compound, symmetry, theory, average volume per atom [Å³/atom]
InAl2BiSb2, I-4m2, r2SCAN+rVV10, 31.8
Pd5Au2In2, Cmcm, r2SCAN, 16.5